First-principles data

1. NbSiC$_{2}$ in P$\bar{4}$m2: PET-OMat-S (machine-learned potential) formation enthalpy 0.20 eV per atom
2. ordered ZnS$_{0.5}$Se$_{0.5}$ in P3m1, -0.5% strain applied along the [0001] axis: PBEsol mean strain normal to the load axis 0.128 %
3. AlTi in P$\bar{6}$m2, -3% (0001) biaxial strain: PBEsol relative change in the (0001) interplanar spacing 1.527 %
4. Mn$_{3}$Cd$_{2}$O$_{8}$ in C2/m, +3% (010) biaxial strain: LDA d$_{max}$ from O to its first coordination shell 1.947 Å, relative change in the (010) interplanar spacing -2.082 %
5. TiNbN2 in P-6m2: optB88-vdW average DOS within approximately ±0.2 eV of the Fermi level 0.474 states/eV per atom, average electron speed at the Fermi level 3.518 10⁵ m/s
6. Pt$_{5}$Gd in P6/mmm: PET-OMat-S (machine-learned potential) (remark: without LO-TO splitting) ω$_{max}$(Γ) 229 cm-1
7. Ni$_{4}$PtCo$_{2}$Fe in P4mm: PBE average DOS within approximately ±0.2 eV of the Fermi level 0.981 states/eV per atom, spin polarisation of the electronic states near the Fermi level -62.39 %, maximum atom-resolved spin moment 2.788 Bohr magnetons
8. GaSc$_{3}$YN$_{5}$ in R3m: PBEsol ρ$_{calc}$ 5.279 g cm⁻³, nearest-neighbor distance averaged over all atoms 2.238 Å, a 3.201 Å, c-axis lattice parameter 38.67 Å, average of the 6 shortest interatomic distances from the Ga site 2.188 Å